Simulation summary

Ni4ZnAl3 [No. 123], (110) facet, film thickness 4.0 Å by AM05 (remark: doubtful: it includes the strain energy of another functional's geometry) -> surface energy 2.15 J/m2
HfSeTe [P3m1] by BEEF-vdW -> density of states within about 0.4 eV of the Fermi level 0.218 states/eV per atom
In7AlP2Sb6 [Pm], Ti substituting for In (site 3 of 7), 1 in 14 by PBEsol -> net spin moment of the cell 0.926 μB, largest spin moment on one atom 0.688 μB
SrPbZn2O2S2 [P3m1] by rev-vdW-DF2 -> energy of formation -1.53 eV/atom
VSiTe [No. 129], sheet, 2-layer by LDA -> work function 4.74 eV
Nb4InC2P [No. 187], Cl(P) defect, 1 in every 4 substituted by HSE06 -> density of states within about 0.4 eV of the Fermi level 0.330 states/eV per atom
TaNb2Co9 [No. 166], (0001) facet, film thickness 12.3 Å by r²SCAN -> surface energy 2.24 J/m2
CdMg4ZnO6 [Cm] by LDA (remark: doubtful: it includes the strain energy of another functional's geometry) -> energy of formation -2.26 eV/atom
Nb2V2CN3 [No. 156] by r²SCAN -> density of states within about 0.2 eV of the Fermi level 0.392 states/eV per atom
Sn2PtSe6 [No. 162] by LDA (remark: doubtful: it relaxed to a cell whose proportions differ from the given one's by over 8%) -> volume 23.3 Å³/atom
Co2NiCuAl4 [No. 123], neutral V(Co) defect, 32 atoms/cell by r²SCAN -> density of states within about 0.4 eV of the Fermi level 0.317 states/eV per atom, spin polarisation near the Fermi level -4.99 %, net spin moment of the cell 6.966 μB, largest spin moment on one atom 1.134 μB
Ni6InPdSn3Sb [No. 25] by r²SCAN -> mean distance from Pd to its 6 nearest neighbours 2.627 Å
ScAg2Zn [Cmcm], (001) surface, 9.2 Å film by LDA -> work function 4.01 eV
Ag2Hg4InGaSe8 [Pm] by r²SCAN -> calculated band gap 0.00 eV
Ag2GaS3 [No. 9], (010) facet, film thickness 6.0 Å by r²SCAN -> work function 6.36 eV
Cd4TeS2Se [No. 8] by PBEsol -> mean electron mass 0.07 m_e
Ru3PtNi2 [Pmma], (100) surface, 7.4 Å film by HSEsol -> calculated band gap 0.00 eV
SrCu3 [No. 166], (11-20) facet, film thickness 6.2 Å by HSE06 -> calculated band gap 0.00 eV
Rh2PdSi2 [No. 127] by PBEsol -> lattice constant a 6.898 Å, lattice constant c 2.777 Å
VWGe4 [No. 12] by PBEsol -> volume 14.6 Å³/atom
InAl3As4 [P3m1], (11-20) surface, 8.2 Å film by N12-SX -> ionization energy 5.64 eV
RhCoAl2 [No. 225], (110) facet, film thickness 16.4 Å by HSE06 -> calculated band gap 0.00 eV
Ti2Pt2NiCuZn2 [No. 115] by HSE12 -> density of states within about 0.4 eV of the Fermi level 0.481 states/eV per atom
Ti3Ru2 [P4/mmm], (101) surface, 11.9 Å film by PBEsol -> surface energy 2.94 J/m2
ordered Hf0.75Ti0.25Se2 [No. 166], neutral Se(i) defect, relative to the pure elements, supercell of 24 atoms by HSE06+D3(BJ) (remark: doubtful: it includes the strain energy of another functional's geometry) -> defect formation energy 1.08 eV
ordered GaP0.2As0.8 [No. 44], (100) facet, film thickness 7.9 Å by PBEsol+D3(BJ) -> ionization energy 5.01 eV
VTaC2 [No. 99], neutral Ta(V) defect (site 3 of 3), 48 atoms/cell by PBEsol -> density of states within about 0.4 eV of the Fermi level 0.447 states/eV per atom
FeAlO4 [I41md], (110) surface, 8.7 Å film by r²SCAN (remark: not the ground state) -> electron affinity 7.23 eV
Ca2Pt3CuGa4 [No. 115] by SOGGA -> density of states within about 0.4 eV of the Fermi level 0.472 states/eV per atom
LaNiGa [No. 194], (11-20) facet, film thickness 4.3 Å by r²SCAN -> mean distance to the nearest neighbour 2.522 Å, distance between the film's outermost nuclei 2.708 Å, shortest distance between two atoms 2.364 Å
YInSe2 [R-3m], neutral H interstitial, 28-atom cell, from the pure elements by PBEsol -> defect formation energy 1.00 eV
YScTl2Te4 [No. 10], neutral V(Te) defect (next to 1 Sc, 3 Tl and 2 Y), 32 atoms/cell by HSE06 -> calculated widest gap near the Fermi level 0.807 eV, calculated gap between filled and empty levels 0.667 eV